First-principles data

Compound  Symmetry  System  Method  Remark  Ionization energy [eV]  measured
CuSbPCl  P3m1  2D slab, 1-layer slab  HSEsol  doubtful  7.05  -
2H-SnS₂  P3̄m1  2D slab, 4 layers thick  DFT-LDA  -  6.70  SnS2 (P-3m1): ionisation energy = 6.44 eV (single crystal, 300 K, slight surface contamination, possible band bending, XPS)
ZnSn2O5  Cmcm  (001) surface, 5.1 Å film  DFT (PBEsol)  -  6.06  -
BiSnSbTe₄  R3̄m  2D slab, 1-layer slab  LAK  doubtful  4.81  -
(112̄0)-oriented alpha-GeTe surface  R3m  16.6 Å thick film  DFT (PBE)  -  4.63  -
GeBi2Te4  R3m  sheet, 1 layer  r2SCAN+rVV10  doubtful  5.39  -
AsSbSTe₂  R3m  2D slab, 1-layer slab  PBE+D3(BJ)  -  4.83  -
GaS  P63mc  sheet, 2 layers  MS2  -  6.11  GaS (P63/mmc): ionisation energy = 6.5 eV
α-CdSO4  Pmn21  (100) surface, 9.8 Å film  PBE+D3  -  7.62  -
(112̄0)-oriented GaZnPS surface  R3m  3.8 Å thick film  DFT (PBEsol)  -  5.84  -
Ti₄N₄Cl₃Br  Fmm2  2D slab, 2 layers thick  DFT-LDA  doubtful  6.71  -
(110)-oriented Pb₂SSe surface  P4/mmm  12.0 Å thick film  HSE06@PBE  -  4.78  -
(010)-oriented VNbO₅ surface  Cm  9.2 Å thick film  r2SCAN+D3(BJ)-ATM  -  7.01  -
CdPbTe₂  R3m  2D slab, 1-layer slab  PBE+D3(BJ)  doubtful  5.56  -
(100)-oriented AlIn₂As₂Sb surface  Imm2  6.5 Å thick film  DFT (PBE)  -  4.87  -
monoclinic InGaO3  C2/m  (001) surface, 11.8 Å film  DFT (PBEsol)  -  6.56  -
(112̄0)-oriented wurtzite AlAs surface  -  10.0 Å thick film  PBE+SOC  -  5.36  AlAs (F-43m): ionisation energy = 6 eV
(101̄0)-oriented 4H-SiC surface  P6₃mc  film thickness: 10.7 Å, termination: H  HSE06@PBE  -  5.61  -
(112̄0)-oriented InLiTe₂ surface  P3m1  4.5 Å thick film  DFT (PBEsol)  -  5.82  -
WS2  -  neutral W-on-S antisite in a sheet, 36-atom cell  DFT (PBE)  doubtful  4.70  -
In3P2Sb  Imm2  (010) surface, 13.1 Å film  PBE+D4  -  4.58  -
(101̄0)-oriented wurtzite InAs surface  P6₃mc  3.7 Å thick film  HSE06+D3(BJ)  -  5.47  InAs (F-43m): ionisation energy = 5.31 eV (photothreshold)
(010)-oriented Si₄C₃Ge surface  Cm  8.1 Å thick film  r2SCAN meta-GGA  -  4.93  -
(100)-oriented tetragonal WO₃ surface  P4/ncc  13.1 Å thick film  r2SCAN+rVV10  -  8.99  -